Computed values

With r2SCAN shifted to the HSE06 gap, we obtain for monoclinic KH₃P₂O₆ [P2₁/c, no. 14] a real part of the refractive index for E ∥ a at 589 nm of 1.55, a refractive index along the b axis at 589 nm of 1.58 and a refractive index along c* at a wavelength of 589 nm of 1.58. Calculations on hexagonal Sc₂Pd [P6̄2m, no. 189] with r2SCAN meta-GGA yield an average Bader volume per Sc atom of 13.0 Å3 and an average Bader volume per Pd atom of 36.1 Å3. With r2SCAN meta-GGA, we obtain for monoclinic ordered MgTa₀.₅Nb₀.₅N₂ [P2/m, no. 10] a Fermi-level density of states of 0.28 per eV per atom. Calculations on trigonal AcSnRuO₆ [P3̄1c, no. 163] with r2SCAN meta-GGA yield an energy above the convex hull of 0.0 meV/atom, an E_coh of 5.48 eV atom⁻¹, a ρ_calc of 6.86 g/cm3 and a formation energy per atom including spin-orbit coupling of -2.130 eV atom⁻¹. With r2SCAN+rVV10, we obtain for orthorhombic Y₃Sn₅Bi₂ [Cmmm, no. 65] an yttrium 4d density of states at the Fermi energy per eV per yttrium atom of 0.49, a tin 5s density of states at the Fermi energy per eV per tin atom of 0.044, a tin 5p density of states at the Fermi energy per eV per tin atom of 0.31, a bismuth 6s density of states at the Fermi energy per eV per bismuth atom of 0.066 and a bismuth 6p density of states at the Fermi energy per eV per bismuth atom of 0.31. With r2SCAN+rVV10, we obtain for Sr2YbS3 [P-3m1] a main component Vzz of the EFG tensor at Sr of -1.13 ×10²¹ V/m², a strontium electric field gradient (EFG) asymmetry parameter of 0.00, a magnitude of CQ(Sr) of 8.32 MHz and a highest Sr NQR frequency of 1.39 MHz. Calculations on Pd3Pt2Cu4 [C2/m] with r2SCAN meta-GGA yield a N(EF) including spin-orbit coupling of 0.64 per eV per atom. Calculations on tetragonal LaPd₄As₃ [P4/mmm, no. 123] with r2SCAN meta-GGA yield an average La Bader charge of 1.61 e, an average Pd Bader charge of -0.18 e and an average As Bader charge of -0.29 e. With HSE06 hybrid DFT, we obtain for trigonal Mn₃Si₂Te₆ (manganese silicon telluride) [P3̄1c, no. 163] a calculated direct gap Eg^dir of 1.61 eV and a bandgap calculated with spin–orbit coupling (SOC) of 1.03 eV. With r2SCAN meta-GGA, we obtain for Hf2NbC3 [Pnma] a nearest-neighbour bond length d(Nb–C) of 2.27 Å and a nearest-neighbour bond length d(Hf–C) of 2.28 Å. With r2SCAN meta-GGA, we obtain for monoclinic Zn₄Al₃ [C2/m, no. 12] a Re εr at 633 nm wavelength of -41 and an absorptive part ε2 of the complex permittivity for 633 nm light of 37. Calculations on orthorhombic CsGdSiS₄ [P2₁2₁2₁, no. 19] with r2SCAN+rVV10 yield a largest magnetic moment from the spin density integrated over an atomic sphere of 6.98 μB, a mean spin splitting ⟨ΔEs⟩ of the filled bands (topmost 1 eV) of 0.006 eV, a mean spin splitting ⟨ΔEs⟩ of the empty bands (lowest 1 eV) of 0.003 eV and a ΔE (lowest non-altermagnetic order minus lowest altermagnetic order) of 0.0 meV per magnetic atom.